Calculations on a substitutional tungsten defect (W_In) near the interface of bixbyite In2O3(001) capped with amorphous Al2O3 (0.9 Å inside the bixbyite In2O3 layer, measured from interface 1) with TASK (remark: one site in one model; shallow levels aren't counted) yield a ground-state defect charge q for εF at the valence-band maximum of In2O3 (bixbyite) of 3 e and an energetically favoured charge state with the Fermi level at the CB edge of bixbyite-phase In2O3 of 2 e.